We ran LDA on rescaled PBEsol geometries on the A step (close-packed, with a square microfacet) on the (111) surface of CoSi2 (fluorite structure, unreconstructed, one layer high) (remark: the same calculation in r2SCAN+rVV10 missed its lab check) and found that its ratio of step energies (this one's per length to that of the B step (close-packed, with a triangular microfacet)) is 1.27 and its step formation energy per length (extrapolated to an isolated step from terraces 5.4 to 15.2 Å wide) is 227.8 meV/Å.